DFT results

NbWSSe3 (P3m1), neutral W vacancy, 24-atom cell, from the pure elements by PBE+D3(BJ) => E_f 5.15 eV
MoSSe (No. 187), Se_S⁰ defect, vs. pure elements, 24 atoms/cell by PET-OMat-S+D3(BJ) (machine-learned potential) => E_f 0.46 eV
SnPb₃Te₄ (No. 221), Pb_Sn⁰ defect, vs. pure elements, 32 atoms/cell by GGA-PBEsol => E_f -0.20 eV
MoGaAs (No. 42), Va_Mo⁰ defect, 27-atom supercell at +0.8% equibiaxial strain parallel to (110), pure elements as reservoirs by PET-OMat-S (machine-learned potential) => E_f 1.83 eV
Si3Ge2Sn (Imm2), neutral Si vacancy (site 3 of 3), 30-atom cell, from the pure elements by GGA-PBEsol => E_f 1.04 eV
AgLi₅AlSn (No. 160), Ag_Sn⁰ defect, vs. pure elements, 32 atoms/cell by MACE-MPA-0 (machine-learned potential) => E_f 0.68 eV
Rb (Im-3m), neutral O interstitial, 32-atom cell, from the pure elements by MACE-MPA-0 (machine-learned potential) => E_f -3.05 eV
In₅NAs₄ (No. 8), Va_As⁰ defect (site 3 of 4), vs. pure elements, 30 atoms/cell by r²SCAN => E_f 2.33 eV
WMoTe₄ (No. 51), Va_W⁰ defect, vs. pure elements, 24 atoms/cell by rev-vdW-DF2 (remark: doubtful) => E_f 2.44 eV
LiCo₂ (No. 194), Li_Co⁰ defect (site 1 of 2), supercell size: 36 atoms, chemical potential limit: Li-rich by GGA-PBEsol => E_f 0.76 eV
SiSn (No. 8), Oᵢ⁰ defect, supercell size: 30 atoms, chemical potential limit: Si-rich by GGA-PBEsol => E_f -3.85 eV
Zn₄S₃Se (No. 156), Va_S⁰ defect (site 2 of 3), vs. pure elements, 32 atoms/cell by GGA-PBEsol => E_f 3.75 eV